Simulation summary

Compound, Space group, Method, Mean distance between the molybdenum site and the 8 closest atoms [angstrom]
intermetallic Mo4W5, "C2/m, #12", r2SCAN meta-GGA, 2.740